Calculated properties

Calculations on an O atom (bonded to 2 Ga and 1 Zn; 3.26 Å from the defect) at an O vacancy (charge +2; the missing O was bonded to 1 In, 2 Ga and 1 Zn; nearest metals In at 2.4 Å, Ga at 2.5 Å, Zn at 2.5 Å, Ga at 2.7 Å and Ga at 3.3 Å) in low-density a-InGaZnO₄ (ρ = 5.53 g/cm³) with LAK on r2SCAN geometries (remark: such values missed their lab check; a learned potential made the glass) yield a ¹⁷O QCC (C_Q) of 5.24 MHz.